Calculated properties

We ran r2SCAN+rVV10 on tungsten oxytrichloride in P42/mnm and found that its volume is 21.6 Å³/atom.

We ran PBE+U on FeSbO3 in P4mm and found that its volume is 13.4 Å³/atom.

When Ir2PoI5 in P1 (ISPIN = 1) is calculated with r2SCAN+rVV10, the volume is 33.0 Å³/atom.

We ran DFT-r2SCAN on CrNaN2 in I-42d and found that its volume is 13.1 Å³/atom.

We ran DFT-r2SCAN on In2Au4Ca in Fmmm and found that its volume is 20.9 Å³/atom.

We ran r2SCANh on BaGa2GeSe6 in P1 and found that its volume is 27.2 Å³/atom.

We ran DFT-r2SCAN on ordered W0.25Mo0.75Si2 in P4/mmm and found that its volume is 13.4 Å³/atom.

When ReCrB in Cmc21 is calculated with DFT-r2SCAN, the volume is 10.4 Å³/atom.